First-principles data

## Fr2SnI4(1 0 0) (I4/mmm), 15.3 Å film
DFT-HSE06 results
specific surface energy: 0.05 J/m²